At the SevenNet-0 (machine-learned potential) level, the (001) surface of Ba2Mg2Ga (space group C2/c) (11.2 Å film) shows a surface formation energy of 0.31 J m⁻².
At the HSE06 level, the (001) surface plane of BaPdZn2 (space group Cmcm) (11.3 Å film) (remark: doubtful: it includes the strain energy of another functional's geometry) shows a surface formation energy of 0.67 J m⁻².
At the HSE06 level, the (11-20) surface plane of PtAgBi6 (space group R-3) (10.5 Å film) (remark: doubtful: it includes the strain energy of another functional's geometry) shows a surface formation energy of 0.43 J m⁻².
At the PBEsol level, the (11-20) surface plane of Zr2AlN (space group R-3m) (4.8 Å film) shows a surface formation energy of 1.98 J m⁻².
At the r2SCAN level, the (100) surface of Co3Al2B2 (space group Cmmm) (5.8 Å film) (remark: doubtful: it includes the strain energy of another functional's geometry) shows a surface formation energy of 2.73 J m⁻².
According to BEEF-vdW, the (010) surface plane of LaY2ScO6 (space group Cm) (7.4 Å film) (remark: doubtful: it includes the strain energy of another functional's geometry) has a surface formation energy of 1.01 J m⁻².
According to HSE06, the (001) surface of TaRh2 (space group Pnma) (4.1 Å film) (remark: doubtful: it includes the strain energy of another functional's geometry) has a surface formation energy of 2.42 J m⁻².
At the HISS level, the (100) surface plane of LaPdCuSn2 (space group P4/nmm) (4.5 Å film) (remark: doubtful: it includes the strain energy of another functional's geometry) shows a surface formation energy of 1.08 J m⁻².